First-principles data

Compound	Symmetry	Case	Method	Result
AuCuGe₂	P3̄m1	+2% biaxial strain in the (10-10) plane, other dimensions held	GGA-PBE	mean nearest-neighbour distance 2.617 Å; smallest first-neighbour distance of germanium 2.593 Å; longest Ge–neighbour distance in the first coordination sphere 2.763 Å
Mg₂O₆PY	Cc	on the lattice of Mg2YVO6	GGA-PBE	mean nearest-neighbour distance 1.781 Å; avg. NN distance at the P site (6 neighbors) 2.054 Å
CHf₅O₄	R3̄m	on the lattice of Hf5CN4	GGA-PBEsol	mean nearest-neighbour distance 2.240 Å; avg. NN distance at the O site (6 neighbors) 2.272 Å
GaInO₃	R3̄	+1% uniaxial strain along [1-100], other dimensions held	GGA-PBEsol	mean nearest-neighbour distance 1.994 Å; smallest first-neighbour distance of indium 2.113 Å; longest In–neighbour distance in the first coordination sphere 2.290 Å
AsGa₂N	P3m1	+2.4% biaxial strain in the (0001) plane, other dimensions held	r2SCAN meta-GGA	mean nearest-neighbour distance 2.135 Å; smallest first-neighbour distance of arsenic 2.353 Å; longest As–neighbour distance in the first coordination sphere 2.492 Å
HfZrGe2O8	I-4	+3% biaxial strain in the (001) plane, other dimensions held	GGA-PBE	mean nearest-neighbour distance 1.888 Å; smallest first-neighbour distance of hafnium 2.190 Å; longest Hf–neighbour distance in the first coordination sphere 2.305 Å
Co₃GeNi₃Si₂	Pm	on the lattice of Pd3Ni3GeSi2	GGA-PBEsol	mean nearest-neighbour distance 2.356 Å; Co-site bond distance averaged over the first neighbor shell 2.636 Å
Cd4S2SeTe	P3m1	+2.4% shear strain between [0001] and [1-100]	GGA-PBEsol	mean nearest-neighbour distance 2.576 Å; smallest first-neighbour distance of selenium 2.627 Å; longest Se–neighbour distance in the first coordination sphere 2.645 Å
rhombohedral elemental antimony	R3̄m	+1% biaxial strain in the (0001) plane, other dimensions held	GGA-PBEsol	mean nearest-neighbour distance 2.944 Å; smallest first-neighbour distance of antimony 2.944 Å; longest Sb–neighbour distance in the first coordination sphere 3.326 Å
GeSiTi	Fdd2	+1.6% biaxial strain in the (001) plane, other dimensions held	GGA-PBEsol	mean nearest-neighbour distance 2.610 Å; smallest first-neighbour distance of germanium 2.611 Å; longest Ge–neighbour distance in the first coordination sphere 2.848 Å
Co₃Fe₄Ni	I4/mmm	+2.4% biaxial strain in the (100) plane, other dimensions held	GGA-PBE	mean nearest-neighbour distance 2.481 Å; smallest first-neighbour distance of cobalt 2.475 Å; longest Co–neighbour distance in the first coordination sphere 2.532 Å
ordered GeAs₀.₅P₀.₅	-	sheet, +4.5% biaxial strain in its plane	GGA-PBE	mean nearest-neighbour distance 2.452 Å; vertical distance between the top and bottom atoms 4.866 Å; smallest first-neighbour distance of arsenic 2.504 Å; longest As–neighbour distance in the first coordination sphere 2.558 Å
CHf₂N	P4/mmm	+3% biaxial strain in the (100) plane, other dimensions held	GGA-PBE	mean nearest-neighbour distance 2.331 Å; smallest first-neighbour distance of carbon 2.331 Å; longest C–neighbour distance in the first coordination sphere 2.363 Å
ordered Sn₀.₁Si₀.₄Ge₀.₅	R3m	+2% biaxial strain in the (0001) plane, other dimensions held	GGA-PBEsol	mean nearest-neighbour distance 2.434 Å; smallest first-neighbour distance of silicon 2.396 Å; longest Si–neighbour distance in the first coordination sphere 2.469 Å
SbScSeTe₂	-	sheet	GGA-PBEsol	mean nearest-neighbour distance 2.836 Å; vertical distance between the top and bottom atoms 6.939 Å; cell parameter a 4.086 Å; avg. NN distance at the Sc site (6 neighbors) 2.911 Å
ordered Sn₀.₁₂₅Si₀.₃₇₅Ge₀.₅	P3m1	+1% biaxial strain in the (11-20) plane, other dimensions held	GGA-PBEsol	mean nearest-neighbour distance 2.444 Å; smallest first-neighbour distance of tin 2.533 Å; longest Sn–neighbour distance in the first coordination sphere 2.606 Å